According to r2SCAN, the amorphous-SiO2/mostly crystalline HfO2 interface with an oxide layer of Ga and C in a 75:25 ratio (remark: a learned potential made the glass) has a threshold voltage shift of 0.051 V, a change in thickness on adding the layer of 2.433 Å and a (E − E_crystalline oxide) per cation of 0.231 eV.
According to r2SCAN, the amorphous-SiO2/mostly crystalline HfO2 interface with an oxide layer of Al and Y in a 75:25 ratio (remark: a learned potential made the glass) has a threshold voltage shift of -0.074 V, a change in thickness on adding the layer of 2.096 Å and a (E − E_crystalline oxide) per cation of 0.257 eV.
According to r2SCAN, the amorphous-SiO2/mostly crystalline HfO2 interface with an oxide layer of Al and Ho in a 75:25 ratio (remark: a learned potential made the glass) has a threshold voltage shift of 0.084 V, a change in thickness on adding the layer of 2.097 Å and a (E − E_crystalline oxide) per cation of 0.302 eV.
According to r2SCAN, the amorphous-SiO2/mostly crystalline HfO2 interface with an oxide layer of Nb and Zr in a 75:25 ratio (remark: a learned potential made the glass) has a threshold voltage shift of -0.156 V, a change in thickness on adding the layer of 3.194 Å and a (E − E_crystalline oxide) per cation of 0.098 eV.